DFT results

Task: estimate the DFT-PBEsol result for an individual W adatom on a one-atom-thick Pt overlayer lattice-matched to its W(110) substrate (remark: not checked against measurements; the added element's arrangement is assumed).
Answer: hopping diffusion barrier E_hop along the lowest-barrier direction 1.316 eV and exchange diffusion barrier with a surface atom 0.484 eV

Task: estimate the RPBE result for a single O adatom on Ag(111) (remark: the same calculation in r2SCAN+rVV10 missed its lab check on barriers).
Answer: hopping diffusion barrier E_hop along the lowest-barrier direction 0.303 eV

Q: What does r2SCAN+rVV10 give for Cu/Ru(0001) (single Cu adatom, 0.25 ML S) (remark: not checked against measurements; the added element's arrangement is assumed)?
A: The hopping diffusion barrier E_hop along the lowest-barrier direction is 0.235 eV.

Q: What does r2SCAN+rVV10 give for a single Ir adatom on 3% biaxially tensile-strained Ta(110) (remark: not checked against measurements; the program warned about an electronic state)?
A: The hopping diffusion barrier E_hop along the lowest-barrier direction is 0.837 eV.

Q: What does r2SCAN+rVV10 give for a single Mo adatom on Mo(110) with Sn in a quarter of its top layer (remark: not checked against measurements; the added element's arrangement is assumed)?
A: The hopping diffusion barrier E_hop along the lowest-barrier direction is 1.534 eV and the exchange diffusion barrier with a surface atom is 2.107 eV.

Task: estimate the r2SCAN+rVV10 result for an individual Bi adatom on the bare Ta-terminated (0001) face of θ-phase TaN (remark: this method missed its lab check on barriers; the slab's magnetism may be an artefact).
Answer: hopping diffusion barrier E_hop along the lowest-barrier direction 0.405 eV

Q: What does DFT-PBEsol give for a single Ru adatom on Cu(111) with Bi in a quarter of its top layer (remark: not checked against measurements; the adatom is metastable, as it's lower once it enters or rearranges the surface; functionals disagree on its spin; the added element's arrangement is assumed)?
A: The hopping diffusion barrier E_hop along the lowest-barrier direction is 0.641 eV and the exchange diffusion barrier with a surface atom is 1.018 eV.

Task: estimate the r2SCAN+rVV10 result for Mo_1 on Os(0001) (remark: this method missed its lab check on barriers).
Answer: hopping diffusion barrier E_hop along the lowest-barrier direction 0.617 eV

Task: estimate the DFT-PBEsol result for an individual Ir adatom on the (2×1) reconstruction of Si(100) with all dimer atoms singly Cl-terminated (remark: the same calculation in r2SCAN+rVV10 missed its lab check on barriers; the adatom is metastable, as it's lower once it enters or rearranges the surface; it may sink or react before it hops; it lies within the top layers, so is no ordinary adatom; the saddle lies beneath the surface).
Answer: hopping diffusion barrier E_hop along the lowest-barrier direction 1.153 eV

Q: What does RPBE give for an isolated Cu adatom on Co(0001) with 25% Bi in the top layer (remark: not checked against measurements; the adatom is metastable, as it's lower once it enters or rearranges the surface; the added element's arrangement is assumed)?
A: The hopping diffusion barrier E_hop along the lowest-barrier direction is 0.417 eV and the exchange diffusion barrier with a surface atom is 0.669 eV.

Q: What does DFT-PBEsol give for Rh_1 on Ir(100) (remark: the same calculation in r2SCAN+rVV10 missed its lab check on barriers)?
A: The hopping diffusion barrier E_hop along the lowest-barrier direction is 1.091 eV and the exchange diffusion barrier with a surface atom is 1.186 eV.

Task: estimate the DFT-PBEsol result for an isolated Cr adatom on single-layer MoS2 (remark: the same calculation in r2SCAN+rVV10 missed its lab check on barriers).
Answer: hopping diffusion barrier E_hop along the lowest-barrier direction 0.349 eV

Task: estimate the RPBE result for a single Sn adatom on bare TiN(100) (remark: the same calculation in r2SCAN+rVV10 missed its lab check on barriers; the program warned about an electronic state).
Answer: hopping diffusion barrier E_hop along the lowest-barrier direction 0.624 eV

Task: estimate the DFT-PBEsol result for one ruthenium atom adsorbed on the bare (0001) face of β-phase Si3N4 (remark: the same calculation in r2SCAN+rVV10 missed its lab check on barriers; assumes that the spin changes freely along the path; the surface is metastable, as it has a lower form).
Answer: hopping diffusion barrier E_hop along the lowest-barrier direction 2.361 eV

Task: estimate the RPBE result for an individual chlorine atom on otherwise adsorbate-free NiSi(010) (Pnma indexing, smallest lattice constant b) (remark: the same calculation in r2SCAN+rVV10 missed its lab check on barriers; probably depends on the cell's size; the thin slab distorts; the surface is metastable, as it has a lower form).
Answer: hopping diffusion barrier E_hop along the lowest-barrier direction 0.454 eV and hopping diffusion barrier E_hop along the next-easiest direction after the easiest 0.956 eV

Q: What does rev-vdW-DF2 give for one tungsten atom adsorbed on the bare (001) face of β-phase Mo2N (remark: the same calculation in r2SCAN+rVV10 missed its lab check on barriers; the adatom is metastable, as it's lower once it enters or rearranges the surface)?
A: The hopping diffusion barrier E_hop along the lowest-barrier direction is 1.111 eV.

Q: What does DFT-PBEsol give for Cl_1 on Pt(111) (remark: the same calculation in r2SCAN+rVV10 missed its lab check on barriers)?
A: The hopping diffusion barrier E_hop along the lowest-barrier direction is 0.369 eV.

Task: estimate the DFT-PBEsol result for a single Mo adatom on Rh(111) with a quarter monolayer of Cl (remark: not checked against measurements; the adatom is metastable, as it's lower once it enters or rearranges the surface; it may sink or react before it hops; it has partly or wholly broken a bond of the surface; the added element's arrangement is assumed).
Answer: hopping diffusion barrier E_hop along the lowest-barrier direction 0.646 eV

Task: estimate the r2SCAN+rVV10 result for a lone As ad-atom directly on InAs(110), with no layer in between (remark: this method missed its lab check on barriers; a lower route may have been missed; probably depends on the cell's size).
Answer: hopping diffusion barrier E_hop along the lowest-barrier direction 0.916 eV

Task: estimate the DFT-PBEsol result for Ru/graphene (single adatom) (remark: the same calculation in r2SCAN+rVV10 missed its lab check on barriers).
Answer: hopping diffusion barrier E_hop along the lowest-barrier direction 0.809 eV